{"compound": "Cu2SiS3", "system": "slab cut parallel to the (010) plane, ca. 11 Å thick, in the ordered crystal's own setting, outermost S sites occupied by Se", "method": "HSEsol", "computed bandgap [eV]": 1.05}
{"compound": "Ta4Pt", "space_group": "I4/m", "method": "DFT (PBEsol)", "frequency of the lowest Γ-point optical mode (negative values denote imaginary frequencies) [1/cm]": 100.7}
{"compound": "Tl9GdTe6", "space_group": "I4/m", "method": "HSE06+SOC", "remark": "doubtful", "computed largest energy gap near the Fermi level [eV]": 0.518, "computed energy gap between occupied and unoccupied states [eV]": 0.518}
{"compound": "PdCa4N2", "space_group": "Cmcm", "method": "r2SCAN meta-GGA", "ΔHf [eV/atom]": -0.82}
{"compound": "BiCa2F (001)", "space_group": "P2_1/c", "system": "10.3 Å slab", "method": "r2SCAN+SOC", "valence band maximum below the vacuum level [eV]": 3.83}
{"compound": "VNbO5", "space_group": "Pnma", "system": "Hf_Nb defect, site fraction 1/4", "method": "r2SCANh", "computed largest energy gap near the Fermi level [eV]": 1.731, "computed energy gap between occupied and unoccupied states [eV]": 0.000, "net spin magnetisation per cell [μ_B]": 1, "maximum site-projected spin moment [μ_B]": 0.236}
{"compound": "GaNiTa (11-20)", "space_group": "P-6m2", "system": "10.3 Å slab", "method": "PET-OMat-S (machine-learned potential)", "specific surface energy [J m⁻²]": 2.00}
{"compound": "CuTaGe", "space_group": "Pnma", "system": "neutral v_Ta defect, supercell size: 24 atoms", "method": "r2SCAN+SOC", "average DOS within approximately ±0.4 eV of the Fermi level [states/eV per atom]": 0.326}
{"compound": "Sn2TiZrSe8", "space_group": "P3m1", "method": "HSE06+D3(BJ)", "computed largest energy gap near the Fermi level [eV]": 0.783, "computed energy gap between occupied and unoccupied states [eV]": 0.783}
{"compound": "ScTe (110)", "space_group": "P4/nmm", "system": "8.4 Å slab", "method": "DFT (PBEsol)", "average DOS within approximately ±0.2 eV of the Fermi level [states/eV per atom]": 0.625}
{"compound": "Al5GaMn4 (010)", "space_group": "C2/m", "system": "7.9 Å slab", "method": "r2SCAN+rVV10", "work function φ [eV]": 4.62}
{"compound": "TlHF2 (100)", "space_group": "I4/mcm", "system": "5.9 Å slab", "method": "r2SCAN meta-GGA", "valence band maximum below the vacuum level [eV]": 7.26}
{"compound": "Zn2Ca2Sr (100)", "space_group": "Cmmm", "system": "4.4 Å slab", "method": "DFT (PBEsol)", "work function φ [eV]": 2.81}
{"compound": "Au7PdCu", "space_group": "P312", "method": "DFT-LDA", "remark": "doubtful: it includes the strain energy of another functional's geometry", "ΔH_mix relative to Pd2Au7 (P-31m) and Cu2Au7 (P-31m) [meV/atom]": -4.388}
{"compound": "In3Fe2Hf3", "space_group": "P31m", "system": "Cd_In defect, site fraction 1/9", "method": "PET-OMat-S (machine-learned potential)", "energy of substitution [eV]": 0.27}
{"compound": "GeO", "space_group": "Pca2_1", "system": "free-standing 2D crystal, 1-layer", "method": "rVV10", "electron band mass [m_0]": 1.00}
{"compound": "WAlO4", "space_group": "Cmmm", "system": "Mo substituting for W, 1 in 4", "method": "DFT (PBEsol)", "remark": "doubtful: the cell's symmetry or starting geometry may have kept it from a lower structure", "average DOS within approximately ±0.4 eV of the Fermi level [states/eV per atom]": 0.219}
{"compound": "SnBa3N", "space_group": "Pm-3m", "system": "neutral v_N defect, supercell size: 40 atoms", "method": "r2SCAN meta-GGA", "mean outward NN displacement Δr around the defect [Å]": 0.270, "maximum atomic displacement in the host lattice [Å]": 0.270}
{"compound": "AlNi2Mo (110)", "space_group": "P4/mmm", "system": "3.8 Å slab", "method": "DFT-LDA", "remark": "doubtful: it includes the strain energy of another functional's geometry", "specific surface energy [J m⁻²]": 2.31}
{"compound": "TaNbCu3Al3", "space_group": "P4mm", "system": "neutral Cu vacancy (next to 4 Al, 4 Cu and 4 Nb), 32-atom cell, from the pure elements", "method": "r2SCAN+SOC", "remark": "doubtful: it includes the strain energy of another functional's geometry", "E_f [eV]": 1.43}
{"compound": "monoclinic NbInO4", "system": "Cu_In defect, 25% Cu doping", "method": "TASK", "computed largest energy gap near the Fermi level [eV]": 2.931, "computed energy gap between occupied and unoccupied states [eV]": 0.933}
{"compound": "Tl2Li3Br5", "space_group": "C2/m", "method": "GAM", "remark": "doubtful: it includes the strain energy of another functional's geometry", "ΔHf [eV/atom]": -1.29}
{"compound": "Zr3HfO", "space_group": "R-3m", "system": "N_O defect, site fraction 1/7", "method": "r2SCAN meta-GGA", "average DOS within approximately ±0.4 eV of the Fermi level [states/eV per atom]": 0.748}
{"compound": "Hf2SSe3", "space_group": "P3m1", "method": "r2SCAN+D3(BJ)", "a-axis lattice constant [Å]": 3.718, "c [Å]": 12.23}
{"compound": "CdPb3S2Se2 (11-20)", "space_group": "R-3m", "system": "6.2 Å slab", "method": "r2SCAN meta-GGA", "specific surface energy [J m⁻²]": 0.46}
{"compound": "ScS", "space_group": "P63/mmc", "method": "r2SCAN meta-GGA", "average DOS within approximately ±0.4 eV of the Fermi level [states/eV per atom]": 0.407}
{"compound": "Co8Cu", "space_group": "I4/mmm", "method": "DFT (PBEsol)", "atomic volume [Å³/atom]": 10.5}
{"compound": "In2Zn", "space_group": "Fm-3m", "method": "HSE06 hybrid DFT", "remark": "doubtful", "average DOS within approximately ±0.4 eV of the Fermi level [states/eV per atom]": 0.269}
{"compound": "MoNbV2S8", "space_group": "Imm2", "method": "r2SCAN+D3(BJ)", "average DOS within approximately ±0.4 eV of the Fermi level [states/eV per atom]": 0.330, "spin polarization near the Fermi level [%]": -0.37, "maximum site-projected spin moment [μ_B]": 1.088}
{"compound": "MoTa2N3", "space_group": "P-6m2", "system": "neutral v_Mo defect, relative to the pure elements, supercell of 24 atoms", "method": "BEEF-vdW", "E_f [eV]": 0.50}
{"compound": "Ga7Cu2Sr3", "space_group": "C2/m", "system": "Zn_Cu defect, site fraction 1/6", "method": "HSE06 hybrid DFT", "average DOS within approximately ±0.4 eV of the Fermi level [states/eV per atom]": 0.314}
{"compound": "LiCsBr2", "space_group": "Immm", "method": "DFT (PBEsol)", "calculated density [g cm⁻³]": 3.767, "average nearest-neighbour interatomic distance [Å]": 2.789, "a-axis lattice constant [Å]": 4.338, "cell length b [Å]": 7.566, "c [Å]": 16.10, "average bond length from Cs to its 16 closest atoms [Å]": 4.022}